Computed values

BeCo (Pm-3m, no. 221) was studied in DFT-PBEsol, where its total magnetic moment per atom equals 0.19 μB per atom.

the Co2PdNi2(110) surface (I4mm, no. 107) (3.5 Å film) was studied in DFT (r2SCAN), where its total magnetic moment per atom equals 1.18 μB per atom.

Within r²SCAN+D3(BJ), VMoO5 (P4/n) is found to have a total magnetic moment per atom of 0.14 μB per atom.

the FeCoP(001) surface (Pnma, no. 62) (6.5 Å film) was studied in DFT-PBEsol, where its total magnetic moment per atom equals 0.70 μB per atom.

Within DFT (r2SCAN), a (001) film of FeB (about 8 Å thick, with Ni for the outermost Fe) is found to have a total magnetic moment per atom of 0.76 μB per atom.

Within DFT-PBEsol, a thin film exposing the (311) face of Al (about 11 Å thick, with Ti for the outermost Al) is found to have a total magnetic moment per atom of 0.21 μB per atom.

Within RPBE, FePbGeTaO6 (F-43m, no. 216) is found to have a total magnetic moment per atom of 0.49 μB per atom.

Within LAK, V3Mn3Sn2 (P-6m2) (remark: doubtful) is found to have a total magnetic moment per atom of 0.83 μB per atom.

the L10 NiFe(101) surface (6.2 Å film) was studied in DFT (LDA), where its total magnetic moment per atom equals 1.75 μB per atom.

bcc Fe (Im-3m) was studied in DFT-PBEsol, where its total magnetic moment per atom equals 2.10 μB per atom. In the lab, Fe (Im-3m) shows a saturation moment per atom of 2.22 μB (from saturation magnetisation).

Within DFT-PBEsol, CuInSnO4 (Imma) is found to have a total magnetic moment per atom of 0.03 μB per atom.

MnFeTe2 (P-3m1, no. 164) was studied in RPBE, where its total magnetic moment per atom equals 1.25 μB per atom.